Computed values

KBa8Cu3(AsO4)7(SO4) in P1; r2SCAN+U; crystal density: 4.39 g cm⁻³
Mn8TiSi15O40 in P-1; r2SCAN+U; crystal density: 4.06 g cm⁻³; energy relative to competing phases: 71 meV per atom
2H-NbTe2 in P63/mmc, spin-unpolarized; r2SCAN+rVV10; crystal density: 7.02 g cm⁻³; E_coh: 4.45 eV/atom; DOS(E_F): 1.108 per eV per atom; vs experiment: NbTe2 (C2/m): density = 7.6 g/cm³
Cs2Na10Pt13Cu10 in C2/m; DFT (PBEsol); crystal density: 9.22 g cm⁻³; energy relative to competing phases: 44 meV per atom; DOS(E_F): 0.30 per eV per atom
MgZnGe2Te5 in P3m1; r2SCAN+rVV10; crystal density: 5.77 g cm⁻³; energy relative to competing phases: 157 meV per atom; E_coh: 2.89 eV/atom; DOS(E_F): 0.60 per eV per atom
ThMo6Te8 in R-3; r2SCAN meta-GGA; crystal density: 8.04 g cm⁻³; energy relative to competing phases: 47 meV per atom; E_coh: 4.31 eV/atom
Hf2GeB2 in P-6m2; r2SCAN meta-GGA; crystal density: 11.15 g cm⁻³; E_coh: 6.65 eV/atom; DOS(E_F): 0.19 per eV per atom
AcNbO4 in P2/c; DFT (PBEsol); crystal density: 7.36 g cm⁻³; energy relative to competing phases: 9 meV per atom